Computed values

crystal & space group & system & theory & a-axis lattice thermal conductivity [W m⁻¹ K⁻¹] & κ_lat (b axis) [W m⁻¹ K⁻¹] & κ_ph ∥ c [W m⁻¹ K⁻¹] \\
\hline
β-tantalum oxynitride & P21/c & calculated at 600 K & r²SCAN & 11 & 11 & 11 \\